PtNi2RuAl2 (P4mm)
functional: DFT (PBE)
formation energy: -0.4 eV per atom

zinc-blende ScN (No. 216)
functional: DFT (PBEsol)
formation energy: -1.7 eV per atom
measured: ScN (Fm-3m): formation enthalpy -284.5 kJ/mol (single crystal, 298 K)

RbKVF5 (C2/m)
functional: PBE+U
formation energy: -3.2 eV per atom

Sc₂Ge₂Te₅ (No. 156), P3m1 configuration, 36% heteroatomic pairs
functional: rev-vdW-DF2
formation energy: -0.7 eV per atom

Pb₃GeS₂Te₂ (No. 123)
functional: MACE-MPA-0 (machine-learned potential)
formation energy: -0.3 eV per atom

CsNbS₃ (No. 221)
functional: SevenNet-0 (machine-learned potential)
formation energy: -0.9 eV per atom

Zr₅TiN₆ (No. 47)
functional: rSCAN
remark: doubtful: it includes the strain energy of another functional's geometry
formation energy: -2.0 eV per atom

ZrVSe4 (P4/mmm)
functional: DFT (PBEsol)
formation energy: -0.7 eV per atom

CaSrSn2O6 (Pmm2)
functional: DFT (PBE)
formation energy: -2.1 eV per atom

CuF₂, isolated sheet
functional: DFT (PBEsol)
formation energy: -1.4 eV per atom

VW₂MoSe₈ (No. 187)
functional: DFT (PBE)
remark: doubtful: it includes the strain energy of another functional's geometry
formation energy: -0.6 eV per atom

Pb₂SnTiO₆ (No. 99)
functional: DFT-LDA
formation energy: -2.2 eV per atom